Calculations on a Zn atom (bonded to 4 O; 2.67 Å from the defect) at an O vacancy holding one H (charge +1; as H on metal; the missing O was bonded to 4 Zn; nearest metals Zn at 1.9 Å, Zn at 2.0 Å, Zn at 2.2 Å, Zn at 2.3 Å and Zn at 2.7 Å) in amorphous ternary oxide containing indium and zinc in a mole ratio of 1 to 5 with r2SCAN meta-GGA (remark: not checked against measurements; a learned potential made the glass; without the cell's charged background, about 0.2 eV higher per unit of positive charge; with the core hole its sign may differ) yield an initial-state Zn 1s binding-energy shift (relative to its element's mean in the defect-free film) of -0.25 eV and an initial-state Zn 1s binding-energy shift (relative to the same atom without the defect) of 0.01 eV.

Calculations on a Zn atom (bonded to 4 O; 3.74 Å from the defect) at an O vacancy with one H 3.0 Å away (charge -1; as H on metal; the missing O was bonded to 1 In and 3 Zn; the metals nearest to the vacant site are Zn at 1.4 Å, Zn at 1.5 Å, In at 2.1 Å, Zn at 2.5 Å and Zn at 3.2 Å) in amorphous ternary oxide containing indium and zinc in a mole ratio of 1 to 3 with r2SCAN meta-GGA (remark: not checked against measurements; a learned potential made the glass; it may ionize in a larger cell; metals trap two of the electrons, and in HSE06 such forms are almost never as stable as charge +1; without the cell's charged background, about 0.2 eV higher per unit of positive charge; with the core hole its sign may differ) yield an initial-state Zn 1s binding-energy shift (relative to its element's mean in the defect-free film) of -0.13 eV and an initial-state Zn 1s binding-energy shift (relative to the same atom without the defect) of 0.03 eV.

With r2SCAN meta-GGA, we obtain for a Zn atom (bonded to 4 O; 2.42 Å from the defect) at interstitial H (charge -1; as a hydroxyl; nearest metals Zn at 2.4 Å, Ga at 2.4 Å, Ga at 2.6 Å, Ga at 2.8 Å and Zn at 3.1 Å) in amorphous In-Ga-Zn-O (In:Ga:Zn = 1:3:6) (remark: not checked against measurements; a learned potential made the glass; metals trap two of the electrons, and in HSE06 such forms are almost never as stable as charge +1; without the cell's charged background, about 0.2 eV higher per unit of positive charge; with the core hole its sign may differ) an initial-state Zn 1s binding-energy shift (relative to its element's mean in the defect-free film) of 0.25 eV and an initial-state Zn 1s binding-energy shift (relative to the same atom without the defect) of -0.01 eV.

Calculations on a Zn atom (bonded to 4 O; 3.74 Å from the defect) at an O vacancy (charge +2; the missing O was bonded to 3 Zn; nearest metals Zn at 1.8 Å, Zn at 1.9 Å, Ga at 3.0 Å, Ga at 3.1 Å and Ga at 3.2 Å) in amorphous ternary oxide containing gallium and zinc in a mole ratio of 1 to 2 with r2SCAN meta-GGA (remark: not checked against measurements; a learned potential made the glass; includes a lasting rearrangement of the glass; without the cell's charged background, about 0.2 eV higher per unit of positive charge; with the core hole its sign may differ) yield an initial-state Zn 1s binding-energy shift (relative to its element's mean in the defect-free film) of 0.79 eV and an initial-state Zn 1s binding-energy shift (relative to the same atom without the defect) of 0.80 eV.

Calculations on a Zn atom (bonded to 5 O; 3.68 Å from the defect) at interstitial H (charge -1; as a hydroxyl; nearest metals Ga at 2.5 Å, In at 2.7 Å, In at 2.9 Å, In at 2.9 Å and In at 3.0 Å) in amorphous In-Ga-Zn-O (In:Ga:Zn = 3:2:1) with r2SCAN meta-GGA (remark: not checked against measurements; a learned potential made the glass; it may ionize in a larger cell; metals trap two of the electrons, and in HSE06 such forms are almost never as stable as charge +1; includes a lasting rearrangement of the glass; without the cell's charged background, about 0.2 eV higher per unit of positive charge; with the core hole its sign may differ) yield an initial-state Zn 1s binding-energy shift (relative to its element's mean in the defect-free film) of 0.01 eV and an initial-state Zn 1s binding-energy shift (relative to the same atom without the defect) of 0.07 eV.

With r2SCAN meta-GGA, we obtain for a Zn atom (bonded to 4 O; 3.64 Å from the defect) at an O vacancy with one H 2.6 Å away (charge -1; as H on metal; the missing O was bonded to 1 Ga and 2 Zn; the metals nearest to the vacant site are Zn at 1.4 Å, Zn at 1.5 Å, Zn at 1.8 Å, Ga at 2.5 Å and Zn at 2.9 Å) in amorphous ternary oxide containing gallium and zinc in a mole ratio of 1 to 5 (remark: not checked against measurements; a learned potential made the glass; it may ionize in a larger cell; metals trap two of the electrons, and in HSE06 such forms are almost never as stable as charge +1; without the cell's charged background, about 0.2 eV higher per unit of positive charge; with the core hole its sign may differ) an initial-state Zn 1s binding-energy shift (relative to its element's mean in the defect-free film) of -0.01 eV and an initial-state Zn 1s binding-energy shift (relative to the same atom without the defect) of -0.03 eV.

With r2SCAN meta-GGA, we obtain for a Zn atom (bonded to 4 O; 3.43 Å from the defect) at an O vacancy (charge 0; the missing O was bonded to 4 Zn; nearest metals Zn at 1.6 Å, Zn at 1.7 Å, Zn at 1.8 Å, Zn at 2.4 Å and Zn at 3.4 Å) in amorphous In-Zn oxide (In:Zn = 1:2) (remark: not checked against measurements; a learned potential made the glass; with the core hole its sign may differ) an initial-state Zn 1s binding-energy shift (relative to its element's mean in the defect-free film) of 0.23 eV and an initial-state Zn 1s binding-energy shift (relative to the same atom without the defect) of -0.01 eV.

With r2SCAN meta-GGA, we obtain for a Zn atom (bonded to 4 O; 3.69 Å from the defect) at interstitial H (charge -1; as H on metal; nearest metals In at 1.8 Å, Zn at 2.4 Å, Zn at 2.5 Å, In at 2.8 Å and Zn at 3.0 Å) in amorphous In-Ga-Zn-O (In:Ga:Zn = 2:1:3) (remark: not checked against measurements; a learned potential made the glass; usually not the lowest form at this charge; without the cell's charged background, about 0.2 eV higher per unit of positive charge; with the core hole its sign may differ) an initial-state Zn 1s binding-energy shift (relative to its element's mean in the defect-free film) of 0.41 eV and an initial-state Zn 1s binding-energy shift (relative to the same atom without the defect) of -0.03 eV.